Simulation summary

- Ba8K4SbAs3O4 (space group Pm): HSE06 calculated VBM–CBM gap 1.67 eV